Crystal  Case  Theory  Remark  Result
amorphous Ga-Zn-O with Ga:Zn = 5:1  Ga atom (bonded to 5 O; 3.16 Å from the defect) at interstitial H (charge -1; as H on metal; nearest metals Ga at 1.6 Å, Ga at 2.7 Å, Ga at 3.2 Å, Ga at 3.2 Å and Zn at 3.4 Å)  LAK on r2SCAN geometries  such values missed their lab check; a learned potential made the glass; usually not the lowest form at this charge; includes a lasting rearrangement of the glass  ⁷¹Ga quadrupole coupling constant (C_Q) -15.6 MHz
amorphous 1:4:1 indium-gallium-zinc oxide  Ga atom (bonded to 5 O; 2.63 Å from the defect) at an O vacancy (charge +2; the missing O was bonded to 2 Ga and 1 Zn; nearest metals Ga at 1.9 Å, Zn at 2.1 Å, Ga at 2.6 Å, Ga at 3.4 Å and Ga at 3.4 Å)  DFT-r2SCAN  such values missed their lab check; a learned potential made the glass; includes a lasting rearrangement of the glass  ⁷¹Ga quadrupole coupling constant (C_Q) 16.0 MHz; electric field gradient asymmetry parameter 0.34
amorphous In-Ga-O with In:Ga = 1:5  Ga atom (bonded to 5 O at 1.85 to 2.23 Å), defect-free, quenched sample 5  HSE06 on r2SCAN geometries  such values missed their lab check; a learned potential made the glass  ⁷¹Ga quadrupole coupling constant (C_Q) 9.3 MHz
am-Ga2O3  Ga atom (bonded to 4 O; 3.96 Å from the defect) at an O vacancy (charge 0; the missing O was bonded to 4 Ga; nearest metals Ga at 1.2 Å, Ga at 1.7 Å, Ga at 2.2 Å, Ga at 2.5 Å and Ga at 3.5 Å)  HSE06 on r2SCAN geometries  such values missed their lab check; a learned potential made the glass  ⁷¹Ga quadrupole coupling constant (C_Q) 11.6 MHz
amorphous Ga-Zn-O with Ga:Zn = 2:1  Ga atom (neighbours O at 1.89, 1.91, 1.92, 1.99 and 2.10 Å; nearest metal Zn at 2.73 Å; 3.94 Å from the defect) at an O vacancy (charge +2; the missing O was bonded to 2 Ga and 1 Zn; nearest metals Ga at 1.9 Å, Ga at 2.0 Å, Zn at 2.0 Å, Zn at 3.2 Å and Ga at 3.3 Å)  HSE06 on r2SCAN geometries  such values missed their lab check; a learned potential made the glass; includes a lasting rearrangement of the glass  ⁷¹Ga quadrupole coupling constant (C_Q) 25.5 MHz; electric field gradient asymmetry parameter 0.52
amorphous In-Ga-O with In:Ga = 1:2  Ga atom (bonded to 4 O; 3.84 Å from the defect) at an O vacancy holding one H (charge -1; as H on metal; the missing O was bonded to 3 Ga; nearest metals Ga at 1.6 Å, In at 2.2 Å, Ga at 2.3 Å, Ga at 2.9 Å and Ga at 3.4 Å)  HSE06 on r2SCAN geometries  such values missed their lab check; a learned potential made the glass; metals trap two of the electrons, and in HSE06 such forms are almost never as stable as charge +1  ⁷¹Ga quadrupole coupling constant (C_Q) 18.1 MHz